With PBE+D3(BJ), we obtain for NbW3S7Se (P3m1) an energy of formation of -0.96 eV/atom.